Task: estimate the r2SCAN+rVV10 result for the (001) surface of MgMnSe2 (P-4m2) (ending in half a plane of Mg over Se, from the bulk band edges).
Answer: electron affinity 4.49 eV

Q: What does HSE give for the (10-10) face of trigonal chromium(III) sulfide (Cr3S4-terminated, with Cr2S4 beneath, from the bulk band edges)?
A: The electron affinity is 5.08 eV.

Task: estimate the r2SCAN+rVV10 result for the (0001) face of rhombohedral InGeSe (R-3m) (Se-terminated, with In beneath, from the bulk band edges).
Answer: electron affinity 4.83 eV

Q: What does HSE give for the (001) surface of Cu2Al2Te3Se (C2) (ending in Cu over Te, from the bulk band edges)?
A: The electron affinity is 3.34 eV.

In experiments on SnO2 (P42/mnm), the electron affinity is 4.8 eV.
Q: What does HSE give for the (023) face of alpha-PbO2-type tin dioxide (Pbcn) (terminated by Sn0.25O0.5 (out of SnO2), with Sn0.75O1.5 (out of SnO2) and SnO2 beneath, from the bulk band edges)?
A: The electron affinity is 5.31 eV.

Task: estimate the HSE result for the (100) face of cubic Zn3CdS4 (P-43m) (terminated by a half-occupied layer of Zn, with 2 S beneath, from the bulk band edges).
Answer: electron affinity 3.36 eV

Task: estimate the r²SCAN result for the (010) face of triclinic NbGd3O7 (P-1) (terminated by a half-occupied layer of O, with 2 O, 2 Gd, 2 Gd, 2 O, 2 O and 2 O beneath, from the bulk band edges).
Answer: electron affinity 2.59 eV

Task: estimate the r²SCAN result for the (100) face of cubic Ga7InAs8 (F-43m) (terminated by a half-occupied layer of Ga, with 4 As beneath, from the bulk band edges).
Answer: electron affinity 4.12 eV

Q: What does HSE give for the (10-10) face of hexagonal La5Si3O13 (P6_3/m) (terminated by 2 O, with SiO beneath, from the bulk band edges)?
A: The electron affinity is 3.30 eV.

Q: What does HSE give for the (110) face of tetragonal B2CS (I-42d) (B-terminated, with CS beneath, from the bulk band edges)?
A: The electron affinity is 3.50 eV.

Q: What does HSE give for the (101) face of tetragonal Bi2Pt4Ti3Sb2 (I-42m) (terminated by a half-occupied layer of Bi, with Pt beneath, from the bulk band edges)?
A: The electron affinity is 3.66 eV.

Q: What does r²SCAN give for the (110) face of tetragonal SnGaCuS4 (I-4) (terminated by a half-occupied layer of GaS2, with CuSnS2 beneath, from the bulk band edges)?
A: The electron affinity is 4.82 eV.

Q: What does r²SCAN give for the (10-10) face of hexagonal Ti4Y2Ba6O17 (P6_3/mmc) (terminated by 2 O (out of Ba4Ti4O6), with 2 O, Ba4Ti4O4 (out of Ba4Ti4O6) and 8 O beneath, from the bulk band edges)?
A: The electron affinity is 2.61 eV.

Task: estimate the r2SCAN+rVV10 result for the (100) face of monoclinic BaSb2F8 (C2/m) (F-terminated, with Sb beneath, from the bulk band edges).
Answer: electron affinity 2.88 eV

Task: estimate the r2SCAN+rVV10 result for the (100) face of orthorhombic AlHg2CuTe4 (Pmn2_1) (CuAlTe2-terminated, with Hg2Te2 beneath, from the bulk band edges).
Answer: electron affinity 4.36 eV

Task: estimate the r²SCAN result for the (010) surface of BaMoO3(SeO3) (P21/c) (ending in half a plane of O over O, Mo, half a plane of O and Se, from the bulk band edges).
Answer: electron affinity 4.57 eV